Crystal, System, Functional, Remark, Result
amorphous InGaZnO₄ cooled from the melt at 3 K/ps, "Zn atom (bonded to 4 O; 3.96 Å from the defect) at an O vacancy holding one H (charge -1; as H on metal; the missing O was bonded to 3 In; nearest metals In at 1.9 Å, In at 1.9 Å, In at 2.0 Å, Zn at 2.9 Å and Ga at 3.5 Å)", HSE06 on r2SCAN geometries, "such values missed their lab check; a learned potential made the glass; metals trap two of the electrons, and in HSE06 such forms are almost never as stable as charge +1; includes a lasting rearrangement of the glass", QCC C_Q for Zn-67 20.2 MHz
amorphous In-Zn mixed oxide with a molar In-to-Zn ratio of 1:1, "Zn atom (bonded to 3 O; to 4 O without the defect; 3.11 Å from the defect) at interstitial H (charge -1; as a hydroxyl; nearest metals In at 2.6 Å, In at 2.7 Å, In at 2.7 Å, Zn at 2.9 Å and Zn at 3.1 Å)", LAK on r2SCAN geometries, "such values missed their lab check; a learned potential made the glass; metals trap two of the electrons, and in HSE06 such forms are almost never as stable as charge +1; includes a lasting rearrangement of the glass", QCC C_Q for Zn-67 20.7 MHz
"amorphous mixed oxide of indium, gallium and zinc in the atomic proportions 1:1:2", "Zn atom (bonded to 4 O; 2.41 Å from the defect) at interstitial H (charge -1; as a hydroxyl; nearest metals Zn at 2.3 Å, Zn at 2.4 Å, In at 2.5 Å, Ga at 2.6 Å and Ga at 2.8 Å)", HSE06 on r2SCAN geometries, "such values missed their lab check; a learned potential made the glass; it may ionize in a larger cell; metals trap two of the electrons, and in HSE06 such forms are almost never as stable as charge +1", QCC C_Q for Zn-67 18.5 MHz
amorphous Ga-Zn oxide (Ga:Zn = 1:5), "Zn atom (bonded to 4 O at 1.91 to 2.13 Å), defect-free, quenched sample 2", HSE06 on r2SCAN geometries, such values missed their lab check; a learned potential made the glass, QCC C_Q for Zn-67 22.3 MHz
amorphous In-Zn mixed oxide with a molar In-to-Zn ratio of 1:3, "Zn atom (bonded to 3 O; to 4 O without the defect; 2.82 Å from the defect) at an O vacancy holding one H (charge -1; as H on metal; the missing O was bonded to 4 Zn; nearest metals Zn at 1.3 Å, Zn at 1.7 Å, Zn at 1.7 Å, Zn at 2.8 Å and In at 3.3 Å)", HSE06 on r2SCAN geometries, "such values missed their lab check; a learned potential made the glass; it may ionize in a larger cell; metals trap two of the electrons, and in HSE06 such forms are almost never as stable as charge +1; includes a lasting rearrangement of the glass", QCC C_Q for Zn-67 53.6 MHz
amorphous In-Ga-Zn oxide (In:Ga:Zn = 5:1:6), "Zn atom (bonded to 4 O; 3.42 Å from the defect) at an O vacancy holding one H (charge +1; as H on metal; the missing O was bonded to 2 In and 2 Zn; nearest metals Zn at 2.2 Å, In at 2.2 Å, Zn at 2.6 Å, Zn at 2.6 Å and In at 2.7 Å)", r2SCAN, such values missed their lab check; a learned potential made the glass, QCC C_Q for Zn-67 -12.8 MHz; asymmetry parameter η of the electric field gradient tensor 0.71
"amorphous mixed oxide of indium, gallium and zinc in the atomic proportions 1:3:2", "Zn atom (bonded to 4 O; 3.06 Å from the defect) at an O vacancy holding one H (charge -1; as H on metal; the missing O was bonded to 1 In and 2 Ga; nearest metals Ga at 1.8 Å, Ga at 2.0 Å, Ga at 2.8 Å, In at 3.0 Å and Zn at 3.3 Å)", LAK on r2SCAN geometries, "such values missed their lab check; a learned potential made the glass; metals trap two of the electrons, and in HSE06 such forms are almost never as stable as charge +1; includes a lasting rearrangement of the glass", QCC C_Q for Zn-67 20.2 MHz
amorphous In-Ga-Zn oxide (In:Ga:Zn = 1:3:6), "Zn atom (bonded to 4 O at 1.92 to 2.04 Å), defect-free, quenched sample 1", r2SCAN, such values missed their lab check; a learned potential made the glass, QCC C_Q for Zn-67 21.8 MHz; asymmetry parameter η of the electric field gradient tensor 0.76
amorphous In-Ga-Zn oxide (In:Ga:Zn = 1:2:1), "Zn atom (bonded to 4 O at 1.89 to 2.00 Å), defect-free, quenched sample 2", LAK on r2SCAN geometries, "such values missed their lab check; a learned potential made the glass; the sign means little, as η is near 1", QCC C_Q for Zn-67 -12.1 MHz
amorphous In-Zn mixed oxide with a molar In-to-Zn ratio of 1:5, "Zn atom (bonded to 4 O; to 5 O without the defect; 2.54 Å from the defect) at an O vacancy (charge +2; the missing O was bonded to 4 Zn; nearest metals Zn at 2.0 Å, Zn at 2.4 Å, Zn at 2.4 Å, Zn at 2.5 Å and Zn at 3.2 Å)", LAK on r2SCAN geometries, such values missed their lab check; a learned potential made the glass; includes a lasting rearrangement of the glass, QCC C_Q for Zn-67 -12.5 MHz
"amorphous mixed oxide of indium, gallium and zinc in the atomic proportions 2:1:1", "Zn atom (bonded to 4 O; 2.85 Å from the defect) at an O vacancy holding one H (charge +1; as H on metal; the missing O was bonded to 1 Ga and 2 Zn; nearest metals Ga at 1.9 Å, Zn at 2.0 Å, Zn at 2.8 Å, Zn at 3.0 Å and Zn at 3.3 Å)", HSE06 on r2SCAN geometries, such values missed their lab check; a learned potential made the glass, QCC C_Q for Zn-67 20.3 MHz